DFT results

| crystal | symmetry | case | method | remark | energy of formation [eV] |
|---|---|---|---|---|---|
| Pb3Se2Te | P-3m1, #164 | neutral point defect V_Pb (next to 6 Se), pure-element reservoirs, 24-atom supercell | DFT-LDA | - | 1.99 |
| ScTiAl6 | P4/mmm, #123 | neutral point defect V_Ti, pure-element reservoirs, 64-atom supercell | DFT (PBEsol) | - | 1.51 |
| Ti6Ga2O | Fm-3m, #225 | neutral point defect O_i, pure-element reservoirs, 36-atom supercell | HSE06 hybrid DFT | doubtful: it includes the strain energy of another functional's geometry | -2.70 |
| V6MnRu | Amm2, #38 | neutral vanadium antisite on the Ru site, pure-element reservoirs, 32-atom supercell | DFT (PBEsol) | - | 1.14 |